Computed values

Compound & Space group & Functional & Remark & Result \\
\hline
face-centered cubic Ru & - & r2SCAN & - & Ru 4d PDOS at EF (states/eV/Ru atom) 0.99 \\
Pd8AgSb2 & Immm & r2SCAN & - & mean imaginary part of the interband dielectric function from 800 to 2500 nm 43 \\
KCaPO4 & Pnma & r2SCAN & - & me* (DOS) 0.59 m_e; Nc at room temperature 1.1e+19 cm⁻³; E_CB2 − E_CB1 0.72 eV; effective hole mass 3.5 m_e; hole DOS effective mass 3.7 m_e; effective DOS Nv (T = 300 K) 1.8e+20 cm⁻³ \\
ordered Rb2Se0.8S0.2 & I4/m & HSE06 & - & computed bandgap 2.77 eV \\
ordered Ba0.5Ca0.5Ga2 & Immm & r2SCAN & - & enthalpy of formation -0.54 eV/atom \\
Na5BiTe4 & Immm & r2SCAN+rVV10 shifted to the HSE06 gap & - & computed offset of the absorption onset above the band gap 0.53 eV; lowest photon energy with direct absorption coefficient α_dir ≥ 10 μm⁻¹ 2.41 eV; α_dir(589 nm) 3.3 per μm; ideal solar conversion efficiency of a 0.5 micron thick PV cell without phonon-assisted absorption 15.5 % \\
ZnFeSnO4 & Imma & r2SCAN+U & - & effective mass of electrons 0.29 m_e \\
MgPdAu6 & Fmmm & r2SCAN & - & minimum Au–Au interatomic distance 2.84 Å; nearest-neighbour Mg–Au distance 2.87 Å; nearest-neighbour Pd–Au distance 2.87 Å \\
double perovskite Ba2HoSbO6 & - & r2SCAN shifted to the HSE06 gap & - & lowest photon energy with direct absorption coefficient α_dir ≥ 10 μm⁻¹ 6.75 eV; α_dir(589 nm) 0.00 per μm; ideal solar conversion efficiency of a 0.5 micron thick PV cell without phonon-assisted absorption 0.0 % \\
Sr2Pd3Au4 & Fmmm & r2SCAN & - & hyperbolic spectral bandwidth Δ(ħω) 0.00 eV; mean imaginary part of the interband dielectric function from 800 to 2500 nm 27 \\
C4H10ClN & Pnma & r2SCAN+rVV10 & - & electron mass parallel to the b-axis 1.0 m_e; electron mass parallel to the a-axis 1.1 m_e; electron mass parallel to the c-axis 1.1 m_e \\
Sc3GaTe2 & C2/m & r2SCAN & - & nearest-neighbour Sc–Ga distance 2.74 Å; nearest-neighbour Sc–Te distance 2.90 Å \\
NaSrNpBr6 & P-31c & HSE06 & - & computed Eg^dir 3.79 eV \\
RhZn7 & Fm-3m & r2SCAN & metallic, and in good metals electrons carry most of the heat & electronic thermal conductivity from the Wiedemann–Franz law at room temperature 54 W/(m K); K/μ 2.73; longitudinal speed of sound 4.65 km/s; transverse elastic wave velocity vt 2.31 km/s; average acoustic velocity 2.59 km/s; T_Debye 322 K; minimum lattice thermal conductivity κ_min 0.90 W/(m K) \\
C4H4O4N2 & P21/c & r2SCAN+rVV10 & - & 2p-projected electron count per N site in the occupied bands 1.9; occupied N 2p band centre relative to the VBM -7.12 eV \\
Sr4LaMn5O15 & C2/m & r2SCAN+U shifted to the HSE06 gap & - & long-wavelength limit of the optical refractive index n∞ 4.09; optical permittivity ε_opt 16.7; optical anisotropy Δn in the long-wavelength limit 3.346; refractive-index anisotropy at 589 nm 2.986; lowest photon energy with direct absorption coefficient α_dir ≥ 1 μm⁻¹ 0.98 eV; computed offset of the absorption onset above the band gap 0.19 eV \\
TlCdFe2Cl8 & P1 & r2SCAN+U+rVV10 & - & 6s-projected electron count per Tl site in the occupied bands 2.0; occupied Tl 6s band centre relative to the VBM -3.57 eV; 6p-projected electron count per Tl site in the occupied bands 0.7; 4d-projected electron count per Cd site in the occupied bands 10; occupied Cd 4d band centre relative to the VBM -7.95 eV; 3d-projected electron count per Fe site in the occupied bands 6.0 \\
Ruddlesden–Popper Gd2Ti2O5S2 & - & r2SCAN & - & valence-band separation Ev1 − Ev2 within the VBM spin channel 0.00 eV \\
CaMnPtGe2 & I-4m2 & r2SCAN & - & resistivity–mean free path product along the worst axis 43.5 ×10⁻¹⁶ Ω m² \\
Sc2CoCu2 & I4/mmm & r2SCAN & - & bare conduction-electron plasma energy Ep 3.93 eV; unscreened plasma energy (minimum over polarisation directions) 3.14 eV; lowest bulk plasmon energy 13.40 eV; total solar absorptance of an opaque surface 48 %; visible light transmission (VLT) through a 10 nm film 32 %; hyperbolic spectral bandwidth Δ(ħω) 0.00 eV \\
Fe3Ni & Immm & r2SCAN & - & volume 11.6 A^3/atom \\
Sc4MgNi & F-43m & r2SCAN & - & mean Sc Bader volume 17.0 Å³; mean Mg Bader volume 24.5 Å³; mean Ni Bader volume 32.2 Å³ \\
ordered ScMg0.25Zn0.75 & P4/mmm & r2SCAN & - & hyperbolic spectral bandwidth Δ(ħω) 0.00 eV; mean imaginary part of the interband dielectric function from 800 to 2500 nm 26 \\
LaMnF7 & P21/c & r2SCAN+U & - & me* (DOS) 20 m_e; Nc at room temperature 2.2e+21 cm⁻³; energy offset of the next same-spin conduction band 0.00 eV; hole DOS effective mass 22 m_e; effective DOS Nv (T = 300 K) 2.5e+21 cm⁻³; valence-band separation Ev1 − Ev2 within the VBM spin channel 0.00 eV \\